First-principles data

InSb (F-43m) with Y on 3.12% of the In sites (4.5×10²⁰ cm⁻³), periodic array of neutral dopants, at the undoped r2SCAN+rVV10 lattice, no spin-orbit coupling
functional: TASK on r2SCAN geometries
remark: not checked against measurements
mean energy of the Y d level in the conduction band (above the valence band edge): 2.10 eV
bottom of the Y d level in the conduction band (above the valence band edge): 1.91 eV
top of the Y d level in the conduction band (above the valence band edge): 2.27 eV
filling of the Y d level in the conduction band: 0.0 %
share on Y of the Y d level in the conduction band: 33 %